First-principles data

α-cristobalite SiO2(101) with 4.9 single silanols per nm², O atom (in CHNO; bonded to C; accepting 2 H bonds from O) of reacted HNCO (turned into CH2NO2 (with OH from the slab, on Si)), coverage 0.61 per nm² / r2SCAN+rVV10 (remark: other products may be lower) / bond length O-C 1.23 Å / shortest hydrogen-bond length from H to its acceptor (accepted from O) 1.89 Å / height above the adsorbate-free surface's top heavy atom 1.0 Å